compound  symmetry  case  theory  E_vac − E_F [eV]
Zr5In  Cmmm  (010) surface, 6.8 Å film  HSE  3.68
WPt3Ni  -  (010)-oriented slab, ca. 14 Å thick, in the ordered crystal's own setting, outermost Pt sites occupied by Au  HSE  5.22
Cu3Zn  Pm-3m  (1 1 1) slab, t_film = 8.4 Å  GGA-PBEsol  4.87
LaAu2  -  (110)-oriented slab, ~8 Å thick, outermost Au replaced by Ag  HSE  3.21